DFT results

| Formula | Space group | System | Functional | Remark | Result |
|---|---|---|---|---|---|
| SiO2 on (1-100)-oriented GaN | - | O atom (bonded to 2 Si at 1.62 Å with an angle of 142°; 4.8 Å from the defect's centre; 4.1 Å into the amorphous SiO2 from the interface) at an O vacancy (charge 0; 5.5 Å into the amorphous SiO2 from the interface) in a stack | HSE06 ΔSCF | atoms' shifts narrowly missed their lab check; one small model of the interface | core-level O 1s binding-energy shift (relative to the same atom without the defect) -0.03 eV |
| hydroxylated monoclinic HfO2(-111), with 2.3 terminal OH and 2.3 bridging OH per nm² | - | band of the bend of OH bonded to three Hf (the higher in wavenumber of 2 such; one mode per cell) at the reacting site after the step O-H* + O-MoO2Cl* → (O)2MoO2* + HCl (earlier: MoO2Cl2 binds at O-H and loses Cl as HCl), 1.3 nm² cell | r2SCAN+rVV10 | not checked against measurements; other bonds also changed, which the equation doesn't show; the product may have lower forms | infrared intensity (per cell, field normal to the surface) 0.7 km/mol |
| vitreous TiO2 | - | reaction Ti-O + H2S → Ti-SH + H-O of one molecule with one Ti-O bond, at one 1.88 Å bond picked for a low transition state, with the attacked Ti bonded to 6 O, and the leaving O to 3 Ti at angles of 94° and 131° to the bond, with the molecule beside it, before it reacts | r2SCAN+rVV10 | a learned potential made the glass; other bonds change too | Bader charge of the attacked Ti 2.26 e; Bader charge of the leaving O -1.17 e; Bader charge of the molecule's S 0.09 e; Bader charge of the transferred H 0.01 e |
| a free-standing (001) film of 10 cation layers cut from rutile (P42/mnm) GeO2 | - | 2×2 cell, with 4 H2O taken up on each face per 78 Å² cell | PBEsol on r2SCAN+rVV10 geometries | not checked against measurements | energy relative to the bulk rutile (P42/mnm) phase and free H2O at 0 K 111.9 meV per cation |
| SrF2 | Fm-3m | fluorite-type structure, in shear on (001) along [100], other stresses relaxed | r2SCAN meta-GGA | - | true shear stress (at 1.4% shear strain) 0.46 GPa; true shear stress (at 3.5% shear strain) 1.14 GPa; true shear stress (at 7% shear strain) 2.30 GPa; true shear stress (at 10.5% shear strain) 3.46 GPa; true shear stress (at 14% shear strain) 4.60 GPa; true shear stress (at 17.5% shear strain) 5.73 GPa |
| polar orthorhombic (Pca21) Hf0.5Zr0.5O2 with Sr on 6.25% of the cation sites and compensating vacancies on 3.12% of the O sites | - | clamped to the polar phase's (111) plane at +2% biaxial strain, in its own lowest orientation, one quasi-random Hf15Zr15Sr2O62 cell | HSE06 on r2SCAN+rVV10 geometries | not checked against measurements; the best-oriented polar phase is strongly distorted | energy relative to the polar Pca21 film -5.6 meV per formula unit |
| surface reaction CH3CH2I_ads → CH2CH2I_ads + H_ads on Mo(110) with 10.7 × 10¹⁴ cm⁻² of preadsorbed CO | - | 1.12 nm² cell | RPBE//rev-vdW-DF2 | the barrier may be too high, as the path starts above the reactants' lowest state; further bonds break past the saddle; the top lies below the separated reactants or products | reverse activation barrier from the separately adsorbed products -0.07 eV; energy of the transition state relative to the gas-phase reactant 3.06 eV |
| Pca2₁ Hf0.5Zr0.5O2 with Y on 6.25% and W on 3.12% of the cation sites | - | stress-free, one quasi-random Zr15Hf14Y2WO64 cell, uniform polarization reversal with the polar and spacer layers swapping roles | r2SCAN+rVV10 | - | mean travel of the anions relative to the cations 0.569 Å; effective charge of an anion over its travel -1.96 e |
| H-terminated Si0.5Ge0.5(100)-(2×1) with one H per dimer atom | - | etch step (*Ge)(*Si)(*SiH)GeF + HF(g) → (*Ge)(*Si)GeF2 + *SiH2 (HF breaking the Ge-Si dimer bond), at the Ge that starts bonded to F at 1.77, Si at 2.40, Si at 2.46 and Ge at 2.44 Å, whose 2.46 Å bond breaks, 1.22 nm² cell | transition-state theory on HSE06-D3(BJ)//r2SCAN+rVV10 with a ωB97M-V cluster correction | r2SCAN+rVV10 missed its lab check on barriers; one random arrangement of the alloy | log10 of the rate of crossing the barrier in s⁻¹ (from the gas at 1 Torr, per free site, 25 °C) -17.3; log10 of the rate of crossing the barrier in s⁻¹ (from the gas at 1 Torr, per free site, 250 °C) -8.5; log10 of the rate of crossing the barrier in s⁻¹ (from the gas at 1 Torr, per free site, 600 °C) -3.8; log10 of the rate constant of crossing the barrier in s⁻¹ (from the adsorbed state, 25 °C) -15.4; log10 of the rate constant of crossing the barrier in s⁻¹ (from the adsorbed state, 250 °C) -3.3; log10 of the rate constant of crossing the barrier in s⁻¹ (from the adsorbed state, 600 °C) 3.1 |
| hydroxyl-covered wurtzite-type ZnO(0001) bearing 5.6 bridge-bonded OH groups per square nanometer | - | surface Zn atom (bonded to 4 O, and to Cl of the adsorbate; 1.0 Å below the adsorbate-free surface's top heavy atom) beside intact adsorbed BCl3, coverage 0.92 per nm² | r2SCAN ΔSCF on r2SCAN+rVV10 geometries | its lab check passed, but had no case like this; the slab has an unscreened polarization field; at best metastable, as a reacted form is lower; a bond of the surface opens | final-state (screening) part of the Zn 2p3/2 shift (relative to the substrate's own line) 0.40 eV |
| Si(100)-(2×1), with one H on each dimer atom | - | band of the bend of CH bonded to two C and Ru (mixed with the C-C stretch of CH bonded to two C and Ru; the 3rd highest in wavenumber of 5 such; 3 modes per cell) at the reacting site after the step Si-H* + Ru(EtCp)(dmpd) → Si-Ru(EtCp)* + Hdmpd (dmpd = 2,4-dimethylpentadienyl), 1.2 nm² cell | r2SCAN+rVV10 | the product may have lower forms | share of the named motion in the band 58 % |
| a shorted capacitor of wurtzite Ga0.67Sc0.33N (0001) between Ta-ended TaC(111) electrodes | - | 8 cation planes thick, ordered alloy with zigzag chains of the rarer cation, rock-salt TaC strained to fit the film, abrupt single-domain model | r2SCAN+rVV10 | not checked against measurements | out-of-plane zero-field polarization of the structure in the film's middle (counted from the layered hexagonal structure) 112.1 μC/cm²; electric displacement field in the film's middle 109.6 μC/cm²; out-of-plane strain in the film's middle (relative to the bulk at the same in-plane lattice) -0.3 %; mean out-of-plane polar cation-anion offset in the bulk 0.58 Å |
| one gallium atom adsorbed on a 1T-phase SnS2 monolayer | - | - | r2SCAN+rVV10 | this method missed its lab check on metal adatoms; may depend on the cell and k-mesh | adsorption energy from the free atom (negative if bound) -2.329 eV |
| beta-Ga2O3 | C2/m | Sn on Ga's site next to Zn on Ga's site, charge +1, spin 1/2, on the Ga site with 4 O at a mean 1.84 Å and the Ga site with 6 O at a mean 2.00 Å, about Cs symmetry, nucleus: Ga with 4 O at 1.83 to 1.87 Å, 4.44 Å from the atom with the most spin, mean of 2 alike | r2SCAN on HSE06 geometries | - | quadrupole coupling eQVzz/h of ⁶⁹Ga -14.5 MHz; net spin on the atom (in its Voronoi cell) 0.000 electrons |
| α-TeO2 | - | argon in an interstitial position (Ar_i) | DD-RSH-CAM | the guest may have taken a host atom's site; this charge state isn't settled | distance from the Ar atom to its nearest neighbour, O (charge +2) 2.64 Å |
| SiHI2/NiSi2(111) (Si termination, CO precoverage 7.8 nm⁻²) | - | 1.15 nm² cell | rev-vdW-DF2 | the layer rearranges into a lower form than its reference; an adsorbed state may be short-lived; the layer has a lower arrangement that the search missed; the layer is metastable | shortest bond from adsorbate Si to surface Si 2.35 Å; longest I-Si bond length within the adsorbate 2.49 Å; Si-H bond length within the adsorbate 1.49 Å |
| the second intermediate in the aqueous cleavage of the Si-N bond of Si(NH2)3-NH2 (a cluster model of silicon nitride) by acid hydrolysis with H3O⁺ | - | 6 further explicit waters, etchant at 1 mol/L, associative path; at this point: adduct | ωB97M-V/SMD//B3LYP-D4 | - | Si-N Wiberg bond order (bond to the leaving group) 0.38; intrinsic atomic orbital charge on the central Si 1.73 e; intrinsic atomic orbital charge on the leaving N -0.77 e; Si-O Wiberg bond order (new bond) 0.55 |
| crystalline InGaZnO4 (R3m) at a substitutional V doping level of 1.4×10²¹/cm³ (Ga-site fraction 11.1%) | - | crystal with Ga and Zn in separate layers, periodic array of neutral dopants, at the undoped r2SCAN lattice, site symmetry m, no spin-orbit coupling | HSE06 on r2SCAN geometries | not checked against measurements; another form is close in energy, and other methods may prefer it; other states lie between the host-like edges | calculated change in the band gap on doping (between the host-like band edges) 0.082 eV; calculated gap between the doped cell's filled and empty bands (at the sampled k-points) 1.539 eV |
| amorphous InGaZnO4 (cooled at 3 K/ps) | - | O atom (bonded to 2 In, 1 Ga and 1 Zn; 3.84 Å from the defect) at an O vacancy holding one H (charge -1; as H on metal; the missing O was bonded to 1 In, 1 Ga and 2 Zn; nearest metals Zn at 1.3 Å, Ga at 1.9 Å, Zn at 1.9 Å, In at 2.6 Å and Ga at 3.2 Å) | r2SCAN meta-GGA | not checked against measurements; a learned potential made the glass; it may ionize in a larger cell; metals trap two of the electrons, and in HSE06 such forms are almost never as stable as charge +1; without the cell's charged background, about 0.2 eV higher per unit of positive charge; with the core hole its sign may differ | initial-state O 1s binding-energy shift (relative to its element's mean in the defect-free film) 0.52 eV; initial-state O 1s binding-energy shift (relative to the same atom without the defect) 0.16 eV |
| complex of MoHF4 with SiHCl2F formed when MoF5 and SiH2Cl2 exchange ligands in the gas phase | - | doublet | r2SCAN-D4//ωB97X-D3(BJ) | not checked against measurements | enthalpy at 298 K relative to the separated reactants -65.1 kJ/mol |
| clean Pt(111) surface | - | surface Pt atom (bonded to 9 Pt, and to Cl and Hf of the adsorbate; 0.1 Å above the adsorbate-free surface's top heavy atom) beside intact adsorbed HfCl4, coverage 0.94 per nm² | RPBE ΔSCF on r2SCAN+rVV10 geometries | its lab check passed, but had no case like this | core-level Pt 4f7/2 binding energy (from the Fermi level, calibrated to one measured line) 70.95 eV; core-level Pt 4f7/2 binding-energy shift (relative to the substrate's own line) -0.12 eV |
| rearranged form of bare monoclinic ZrO2(001) | - | recoil ejection of Zr from the surface, kick along the outward normal to the Zr atom, which has 5 Zr-O bonds to the surface and lies 0.92 Å below the highest atom, 1.07 nm² cell at 0 K, one trajectory after a recoil of 12.57 eV | r2SCAN molecular dynamics | may be off, as the trajectory didn't conserve energy well | gain in potential energy (at 10.17 fs) 1.52 eV; gain in potential energy (at 22.06 fs) 3.28 eV; gain in potential energy (at 35.79 fs) 4.81 eV; gain in potential energy (at 48.92 fs) 6.42 eV; gain in potential energy (at 66.3 fs) 7.71 eV; gain in potential energy (at 86.32 fs) 8.54 eV |
| bare Co(0001) surface | - | ordered monolayer of the phosphonic acid C18H39O3P (R-PO(OH)2 → RPO3H* + ½ H2, R = octadecyl), 4.76 molecules per nm², 1 per cell | rev-vdW-DF2 | this kind of calculation missed its lab check; such tilts were far too large | tilt of the tails from the surface normal 32 degrees |
| α-cristobalite SiO2(101) with a single-silanol density of 4.9 nm⁻² | - | reaction O-W(NtBu)2(NMe2)* + H2S → O-W(NtBu)2(SH)* + HNMe2 (co-reactant's ligand exchange; following O-H* + W(NtBu)2(NMe2)2 → O-W(NtBu)2(NMe2)* + HNMe2; the grafted W is bonded to one O of the surface), 1.63 nm² cell | HSE06-D3(BJ)//r2SCAN+rVV10 | - | calculated gap of the thin slab with its surface states (before the step) 5.08 eV; highest occupied level of the slab (before the step, relative to vacuum) -6.15 eV; lowest unoccupied level of the slab (before the step, relative to vacuum) -1.07 eV; calculated gap of the thin slab with its surface states (at the transition state) 3.98 eV; calculated gap of the thin slab with its surface states (after the step, with any gaseous product gone) 4.75 eV; highest occupied level of the slab (after the step, with any gaseous product gone, relative to vacuum) -6.80 eV |